With r2SCAN+rVV10, we obtain for Se on S's site in 2H-WS2 (space group P63/mmc) a net atomic charge of Se from Bader analysis, defect charge state 0 of -0.51 e.